DFT results

We ran r²SCAN ΔSCF on r²SCAN+rVV10 geometries on an O atom (in C8H20N2OTa; bonded to H and Ta; accepting an H bond from O) of the adsorbed product of the step O-Ta(NtBu)(NEt2)2* + H2O → O-Ta(NtBu)(NEt2)(OH)* + HNEt2 (earlier: Ta(NtBu)(NEt2)3 binds at O-H and loses NEt2 as HNEt2) on hydroxylated (0001) surface of hexagonal La2O3 with 10.0 OH groups per nm² (coverage = 0.83/nm2) (remark: not checked against measurements; one of several forms of this termination; the surface is metastable, as it has a lower form; the product may have lower forms) and found that its initial-state part of the O 1s shift (relative to O bonded to 2 H in gaseous H2O) is -1.34 eV.